DFT results

| compound | case | theory | remark | log10 of the net rate per site in s⁻¹, ignoring competing reactions (150 °C) | log10 of the net rate per site in s⁻¹, ignoring competing reactions (250 °C) | log10 of the net rate per site in s⁻¹, ignoring competing reactions (350 °C) | log10 of the net rate per site in s⁻¹, ignoring competing reactions (450 °C) |
|---|---|---|---|---|---|---|---|
| clean, unfunctionalized surface of amorphous HfO2 | reaction MoO2Cl2 → MoO2Cl* + Cl*, at a gas pressure of 10 Pa, in a 1.19 nm² simulation cell | transition-state theory on rev-vdW-DF2//r2SCAN+rVV10 | this method missed its lab check on sticking probabilities; no saddle was found; one patch of a glass that a learned potential made; the path is probably at a poor site; the product can fall back, so it assumes a further step that takes 1 s | -2.1 | -1.6 | -1.2 | -1.0 |